Computed values

amorphous 3:2:1 indium-gallium-zinc oxide, O atom (bonded to 2 In and 1 Ga at 1.93 to 2.18 Å), non-defective cell, melt-quench realization 3 by DFT (r2SCAN) (remark: such values missed their lab check; a learned potential made the glass) → ¹⁷O quadrupolar coupling constant C_Q -3.54 MHz, electric field gradient asymmetry parameter 0.85
Ga-Zn-O in the amorphous phase (Ga:Zn at. ratio 1:1), O atom (bonded to 2 Ga and 2 Zn; 3.56 Å from the defect) at an O vacancy holding two H (charge +2; as one H on metal and a hydroxyl; the missing O was bonded to 2 Ga and 1 Zn; nearest metals Ga at 1.7 Å, Ga at 1.9 Å, Zn at 2.3 Å, Zn at 2.7 Å and Ga at 3.4 Å) by HSE06 on r2SCAN geometries (remark: such values missed their lab check; a learned potential made the glass) → ¹⁷O quadrupolar coupling constant C_Q 2.12 MHz